## adsorbate-free CoSi$_2$(111) cut to expose an intact Si-Co-Si sandwich layer, I atom (bonded to Si, and to Si and Co of the surface; one of 2 alike) of intact adsorbed SiI4, surface concentration Γ = 0.91 nm⁻²
RPBE ΔSCF on r2SCAN+rVV10 geometries results
remark: not checked against measurements; at best metastable, as a reacted form is lower
BE(I 3d5/2) + Φ(adsorbate-free surface) − BE(I 3d5/2, I bonded to Si in SiI$_4$ gas): -1.56 eV

## bare Cu(111) surface, I atom (bonded to C, and to 3 Cu of the surface) of intact adsorbed CF3I, surface concentration Γ = 1.14 nm⁻²
PBEsol ΔSCF on r2SCAN+rVV10 geometries results
remark: not checked against measurements
BE(I 3d5/2) + Φ(adsorbate-free surface) − BE(I 3d5/2, I bonded to C in CF$_3$I gas): -2.48 eV